Simulation summary

formula; space group; method; remark; result
Ag3O4; #14; r²SCAN; the magnetic order is undecided; "largest site-resolved magnetic moment 0.12 μB; magnetization 0.08 T; Fermi-level spin polarization magnitude 19 %; E(lowest non-FM order) − E(FM) 3 meV per magnetic atom"
CuAu-ordered GaAs0.5P0.5; -; r²SCAN; -; mean atomic volume 21.4 A^3/atom